Calculated properties

the study of a defect (r²SCAN, against HSE06's band edges) gives Fe(Al) in monoclinic YAl7N8 [Cm] a defect's formation energy in mid-gap, under the growth that favours it of 1.05 eV. the study of a defect (r²SCAN+rVV10, against HSE06's band edges) gives Cu(i) in monoclinic Pb2Ti3O8 [C2/m] a defect's formation energy in mid-gap, under the growth that favours it of 1.06 eV and an interstitial's formation energy in mid-gap, from its element of 1.06 eV. the study of a defect (r²SCAN, against HSE06's band edges) gives As(Si) in tetragonal BeZnSi2As4 [I-4] a defect's formation energy in mid-gap, under the growth that favours it of 0.95 eV and a defect's formation energy in mid-gap on its cheapest site, under the growth that favours it of 0.86 eV. the study of a defect (r²SCAN+rVV10, against HSE06's band edges) predicts that N(i) in trigonal Bi4As2Se3 [P-3m1] has a defect's formation energy in mid-gap, under the growth that favours it of 3.20 eV and an interstitial's formation energy in mid-gap, from its element of 2.17 eV. the study of a defect (r²SCAN, against HSE06's band edges) gives interstitial Ag in SnTaO3 [C2] a defect's formation energy in mid-gap, under the growth that favours it of -0.84 eV and an interstitial's formation energy in mid-gap, from its element of -0.84 eV. the study of a defect (r²SCAN, against HSE06's band edges) predicts that Ge(In) in tetragonal ZnIn2GeN4 [I-42m] has a defect's formation energy in mid-gap, under the growth that favours it of -1.19 eV. the study of a defect (r²SCAN, against HSE06's band edges, with one trapped carrier's self-interaction removed) gives F(i) in orthorhombic Sr2Al2O5 [Ima2] a defect's formation energy in mid-gap, under the growth that favours it of -0.21 eV and a mid-gap cost of interstitial F from its element of -4.29 eV. the study of a defect (r²SCAN+rVV10, against HSE06's band edges) gives Ni(i) in triclinic TeSe [P1] a defect's formation energy in mid-gap, under the growth that favours it of 1.57 eV and an interstitial's formation energy in mid-gap, from its element of 0.55 eV. the study of a defect (r²SCAN, against HSE06's band edges) predicts that interstitial Fe in PtGe64 [R-3m] has a defect's formation energy in mid-gap, under the growth that favours it of 2.27 eV and an interstitial's formation energy in mid-gap, from its element of 2.17 eV. the study of a defect (r²SCAN, against HSE06's band edges, with one trapped carrier's self-interaction removed) predicts that Cd(Ga) in monoclinic ordered Ga0.125Al0.875N [Cm] has a defect's formation energy in mid-gap, under the growth that favours it of 2.96 eV. the study of a defect (r²SCAN, against HSE06's band edges) predicts that Cr on Sn's site in ZnIn2SnP4 [I-42m] has a defect's formation energy in mid-gap, under the growth that favours it of 1.47 eV. the study of a defect (r²SCAN, against HSE06's band edges) gives As(S) in cubic ordered Mg0.25Zn0.75S [P-43m] a defect's formation energy in mid-gap, under the growth that favours it of 1.15 eV. the study of a defect (r²SCAN+rVV10, against HSE06's band edges) predicts that Cd(As) in trigonal Ge2As2Se5 [P-3m1] has a defect's formation energy in mid-gap, under the growth that favours it of -0.49 eV and a defect's formation energy in mid-gap on its cheapest site, under the growth that favours it of -0.49 eV. the study of a defect (r²SCAN+rVV10, against HSE06's band edges) predicts that Ge(P) in triclinic AgP15 [P-1] has a defect's formation energy in mid-gap, under the growth that favours it of 0.41 eV. the study of a defect (r²SCAN, against HSE06's band edges) predicts that Ti(Cu) in orthorhombic Cu3PSe2S2 [Pmn21] has a defect's formation energy in mid-gap, under the growth that favours it of 2.66 eV and a defect's formation energy in mid-gap on its cheapest site, under the growth that favours it of 2.66 eV. the study of a defect (r²SCAN, against HSE06's band edges) gives Mg(Al) in cubic aluminum nitride [Fm-3m] a defect's formation energy in mid-gap, under the growth that favours it of -1.10 eV.